Calculated properties

r²SCAN run on RuO2 in P42/mnm, #136, argon in an interstitial position (Ar_i), preferred site, Ar with 7 O and 1 Ru as neighbors, host Ru displaced from regular lattice positions (remark: run without spin, though r2SCAN would give the crystal moments) finished: ħω_min of the three Ar normal modes (frozen host) = 30 meV, Ar vibrational energy ħω (middle of three modes, frozen host lattice) = 40 meV, energy of the highest of the three local vibrational modes of Ar in a frozen host lattice = 41 meV
r²SCAN run on Ni2Al3 in P-3m1, #164, one Ar atom captured by the Ni monovacancy, Ar coordinated by 6 Al and 1 Ni, host Al displaced from the lattice sites finished: ħω_min of the three Ar normal modes (frozen host) = 13 meV, Ar vibrational energy ħω (middle of three modes, frozen host lattice) = 19 meV, energy of the highest of the three local vibrational modes of Ar in a frozen host lattice = 27 meV
r²SCAN run on Ru2Al3 in I4/mmm, #139, argon in an interstitial position (Ar_i), preferred site, Ar with 2 Al and 4 Ru as neighbors, host Al displaced from regular lattice positions finished: ħω_min of the three Ar normal modes (frozen host) = 31 meV, Ar vibrational energy ħω (middle of three modes, frozen host lattice) = 31 meV, energy of the highest of the three local vibrational modes of Ar in a frozen host lattice = 35 meV
r²SCAN run on Ni2Si in Pnma, #62, one Ar atom captured by the Si monovacancy, Ar coordination: 10 Ni + 2 Si finished: ħω_min of the three Ar normal modes (frozen host) = 24 meV, Ar vibrational energy ħω (middle of three modes, frozen host lattice) = 25 meV, energy of the highest of the three local vibrational modes of Ar in a frozen host lattice = 27 meV
r²SCAN run on TaN in P-6m2, interstitial Ar, most stable site, Ar takes a site of N and pushes that atom out, Ar next to 6 Ta and 4 N, host N displaced off the lattice sites finished: ħω_min of the three Ar normal modes (frozen host) = 39 meV, Ar vibrational energy ħω (middle of three modes, frozen host lattice) = 48 meV, energy of the highest of the three local vibrational modes of Ar in a frozen host lattice = 58 meV